Calculated properties

[r2SCAN meta-GGA] monoclinic ZrO2 (space group P21/c), Au on Zr's site, charge +1, atom: Au with 6 O at 1.97 to 2.10 Å, part of the defect: ground-state q_Bader(Au) = 1.63 e